FeV2Se4 [Cm] by r2SCAN+U and HSE06 => highest thickness-shear piezoelectric coupling K² 3.7 %, largest effective transverse piezoelectric coefficient of a clamped film 0.53 C m⁻², max. energy harvesting FoM 1.7 GPa
Cu2Al2Se3S [C2] by r2SCAN meta-GGA => highest thickness-shear piezoelectric coupling K² 0.2 %, largest effective transverse piezoelectric coefficient of a clamped film 0.08 C m⁻², max. energy harvesting FoM 0.1 GPa
rhombohedral bismuth iron oxide by PBEsol+U => highest thickness-shear piezoelectric coupling K² 31.6 %, largest effective transverse piezoelectric coefficient of a clamped film 3.61 C m⁻², max. energy harvesting FoM 20.9 GPa
Mg2HgS3 [Fdd2] by r2SCAN meta-GGA => highest thickness-shear piezoelectric coupling K² 5.7 %, largest effective transverse piezoelectric coefficient of a clamped film 0.39 C m⁻², max. energy harvesting FoM 1.8 GPa
Mg2Sn2AsP3 [C2] by r2SCAN+rVV10 and r2SCAN => highest thickness-shear piezoelectric coupling K² 0.5 %, largest effective transverse piezoelectric coefficient of a clamped film 0.16 C m⁻², max. energy harvesting FoM 0.3 GPa
Ge3N4 [I-43d] by r2SCAN meta-GGA => highest thickness-shear piezoelectric coupling K² 0.4 %, largest effective transverse piezoelectric coefficient of a clamped film 0.24 C m⁻², max. energy harvesting FoM 0.6 GPa
Sr6Ru3O14 [P3] by PBEsol+U => highest thickness-shear piezoelectric coupling K² 15.0 %, largest effective transverse piezoelectric coefficient of a clamped film 1.06 C m⁻², max. energy harvesting FoM 7.6 GPa
cristobalite-like germanium(IV) selenide [I-42d] by r2SCAN+rVV10 and r2SCAN => highest thickness-shear piezoelectric coupling K² 0.4 %, largest effective transverse piezoelectric coefficient of a clamped film 0.13 C m⁻², max. energy harvesting FoM 0.2 GPa